crystal  space group  case  theory  result
Sn4Si4C5Ge3  P3m1  -  DFT (PBE)  calculated energy band gap 0.00 eV
cubic TlCsF3  Fm-3m, #225  under biaxial strain of +1.6% in the (110) plane, other dimensions fixed  DFT (PBE)  mean distance to the closest neighbouring atom 2.508 Å; min. F–1NN distance 2.210 Å; distance from F to its farthest first-shell neighbor 2.216 Å